Calculated properties

Crystal; Space group; Functional; Mean Bader basin volume V_Bader of Y [Å³]; Mean Bader basin volume V_Bader of Re [Å³]; Mean Bader basin volume V_Bader of Si [Å³]
YRe4Si2; P42/mnm; r2SCAN; 13.8; 17.8; 13.4